Calculated properties

At the r2SCAN meta-GGA level, La4SiSeS2 in P2/m shows a mean La-site bond distance (CN = 6) of 3.025 Å.